Simulation summary

Q: What does r2SCAN give for ZrTi3Zn4 (P4/mmm) (remark: metallic, and in good metals electrons carry most of the heat)?
A: The B/G is 2.11, the v_l is 5.39 km/s, the transverse sound velocity is 2.91 km/s, the average sound velocity is 3.24 km/s, the Debye temp. is 383 K and the κ_min is 0.98 W/m-K.